Task: estimate the r2SCAN meta-GGA result for the magnesium nickel platinum sulfide Mg4NiPtS8 (C2/m) (+1.6% uniaxial strain along [100], other dimensions held).
Answer: strain-induced change in total energy 1.745 meV per atom and tension-positive uniaxial stress 1.929 GPa

Task: estimate the PET-OMat-S+D3(BJ) (machine-learned potential) result for zinc-blende GaN (F-43m) (-0.8% uniaxial strain along [110]).
Answer: strain-induced change in total energy 0.600 meV per atom and tension-positive uniaxial stress -2.200 GPa

Q: What does PET-OMat-S+D3(BJ) (machine-learned potential) give for kyanite (Al2O5Si) (P-1) (-3.6% biaxial strain in the (100) plane, other dimensions held)?
A: The strain-induced change in total energy is 37.03 meV per atom and the average in-plane stress (σ_xx + σ_yy)/2 (tensile > 0) is -19.11 GPa.

Q: What does PET-OMAD-S (machine-learned potential) give for intermetallic Pd5In (Cmmm) (+2.4% shear strain between [010] and [100])?
A: The strain-induced change in total energy is 2.125 meV per atom and the stress in shear is 1.875 GPa.

Task: estimate the PET-OMAD-S (machine-learned potential) result for the chromium tungsten boride Cr3WB4 (Pc) (+2.4% biaxial strain in the (001) plane).
Answer: strain-induced change in total energy 16.99 meV per atom and average in-plane stress (σ_xx + σ_yy)/2 (tensile > 0) 12.44 GPa

Task: estimate the rev-vdW-DF2 result for GaIn2Se2Te (Cm) (-3% uniaxial strain along [100]).
Answer: strain-induced change in total energy 4.664 meV per atom and tension-positive uniaxial stress -1.617 GPa

Q: What does rigid-ion Morse (force field) give for TiGeO4 (I-4) (+1.5% biaxial strain in the (001) plane, other dimensions held) (remark: doubtful)?
A: The strain-induced change in total energy is 6.482 meV per atom and the average in-plane stress (σ_xx + σ_yy)/2 (tensile > 0) is 3.050 GPa.

Q: What does GGA-PBEsol give for BrCl2Li2Rb (Immm) (+1.6% uniaxial strain along [010], other dimensions held)?
A: The strain-induced change in total energy is 0.694 meV per atom and the tension-positive uniaxial stress is 0.567 GPa.

Task: estimate the GFN1-xTB (tight binding) result for ramsdellite-type titanium dioxide (-1.2% uniaxial strain along [001]).
Answer: strain-induced change in total energy 0.483 meV per atom and tension-positive uniaxial stress -1.303 GPa

Task: estimate the MEAM (force field) result for intermetallic CoFe5 (Amm2) (+2.4% uniaxial strain along [100]).
Answer: strain-induced change in total energy 4.802 meV per atom and tension-positive uniaxial stress 5.456 GPa

Task: estimate the MACE-MPA-0 (machine-learned potential) result for the scandium hafnium zirconium nitride Sc2Hf5ZrN8 (I4/mmm) (-1% biaxial strain in the (110) plane).
Answer: strain-induced change in total energy 4.222 meV per atom and average in-plane stress (σ_xx + σ_yy)/2 (tensile > 0) -5.978 GPa

Q: What does SOGGA give for intermetallic LaLi3Al2 (P6/mmm) (-0.5% uniaxial strain along [11-20])?
A: The strain-induced change in total energy is -0.250 meV per atom and the tension-positive uniaxial stress is 0.727 GPa.

Task: estimate the r2SCAN+D3(BJ) result for face-centered cubic argon (-0.8% biaxial strain in the (111) plane).
Answer: strain-induced change in total energy 0.119 meV per atom and average in-plane stress (σ_xx + σ_yy)/2 (tensile > 0) -0.066 GPa

Q: What does PET-OMat-S (machine-learned potential) give for the iron nickel boride Fe2NiB (I-4) (+1% uniaxial strain along [001])?
A: The strain-induced change in total energy is 0.847 meV per atom and the tension-positive uniaxial stress is 2.808 GPa.

Task: estimate the GGA-PBEsol result for Ge10PbSn5 (P3m1) (+2% biaxial strain in the (0001) plane) (remark: doubtful).
Answer: strain-induced change in total energy 7.364 meV per atom

Q: What does Stillinger-Weber (force field) give for hexagonal zinc selenide (-2.25% uniaxial strain along [1-100])?
A: The strain-induced change in total energy is 2.598 meV per atom and the tension-positive uniaxial stress is -1.611 GPa.

Q: What does TM give for the magnesium zinc arsenide Mg2ZnAs2 (Ibam) (-1.5% uniaxial strain along [001])?
A: The strain-induced change in total energy is 0.991 meV per atom and the tension-positive uniaxial stress is -1.079 GPa.

Task: estimate the MACE-MPA-0 (machine-learned potential) result for CoNiP (P4/nmm) (-1.5% biaxial strain in the (100) plane).
Answer: strain-induced change in total energy 4.439 meV per atom and average in-plane stress (σ_xx + σ_yy)/2 (tensile > 0) -4.523 GPa

Q: What does DFT-LDA give for tetragonal perovskite potassium niobate (+3.6% shear strain between [110] and [001])?
A: The strain-induced change in total energy is 4.462 meV per atom and the stress in shear is 3.316 GPa.

Task: estimate the EAM (force field) result for intermetallic WAu5 (P-62m) (-1.2% biaxial strain in the (0001) plane).
Answer: strain-induced change in total energy 3.595 meV per atom and average in-plane stress (σ_xx + σ_yy)/2 (tensile > 0) -2.851 GPa

Q: What does GGA-PBEsol give for Ba4Hf3S10 (I4/mmm) (+1.2% shear strain between [100] and [001])?
A: The strain-induced change in total energy is 0.291 meV per atom and the stress in shear is 0.306 GPa.

Q: What does PET-MAD-S 1.6 (machine-learned potential) give for Hf3Ti2In3 (Immm) (+2.4% shear strain between [001] and [100])?
A: The strain-induced change in total energy is 2.056 meV per atom and the stress in shear is 1.381 GPa.

Q: What does MACE-MPA-0 (machine-learned potential) give for scheelite-type lutetium orthovanadate (-3.6% biaxial strain in the (110) plane)?
A: The strain-induced change in total energy is 15.01 meV per atom and the average in-plane stress (σ_xx + σ_yy)/2 (tensile > 0) is -5.255 GPa.

Q: What does PET-MAD-S 1.6 (machine-learned potential) give for Pb3Cd2S3Te2 (R3m) (+3% uniaxial strain along [1-100])?
A: The strain-induced change in total energy is 1.118 meV per atom and the tension-positive uniaxial stress is -0.318 GPa.